orthorhombic SnSb3 (Pmm2, no. 25), substitutional As impurity at the Sb site (AsSb) (next to 2 Sb and 4 Sn), 1 of 24 replaced | r²SCAN+SOC (remark: doubtful: the cells may differ in a second way, such as a distortion that only some of them made, so their differences needn't come from the stated change) | density of states within about 0.4 eV of the Fermi level 0.433 states/eV per atom
monoclinic Nb5V (C2/m, no. 12), substitutional Hf impurity at the Nb site (Hf_Nb) (site 3 of 3), 1 of 20 replaced | r2SCAN meta-GGA | density of states within about 0.4 eV of the Fermi level 1.376 states/eV per atom
Hf2PdP2 (P63/mmc), (11-20) surface, 7.8 Å film | rev-vdW-DF2 | work function 4.58 eV
Nb6Mo5Mn (Immm), (001) surface, 13.4 Å film | DFT (PBEsol) | density of states within about 0.2 eV of the Fermi level 0.821 states/eV per atom
tetragonal MnAl4 (I4/m, no. 87) | MACE-MPA-0 (machine-learned potential) | formation energy -0.17 eV per atom; vs experiment: MnAl4 (phase not stated): formation enthalpy = -20.6 kcal/mol, or -0.179 eV/atom (298 K)
triclinic RaGa2SiSe6 (P1, no. 1), neutral interstitial H atom (H_i), relative to the pure elements, supercell of 30 atoms | DFT (PBEsol) | formation energy 1.96 eV
orthorhombic TiIr2Al8 (Immm, no. 71), substitutional Ag impurity at the Ir site (AgIr), 1 of 6 replaced | r2SCAN meta-GGA | lattice constant a 3.969 Å | lattice constant b 7.534 Å | lattice constant c 11.40 Å | mean distance from the doped site to its 10 nearest neighbours 2.716 Å | change in volume per atom 1.021 %
orthorhombic Mg2ScSn3(100) (Cmmm, no. 65), 6.7 Å slab | DFT (PBEsol) | surface energy 0.77 J/m²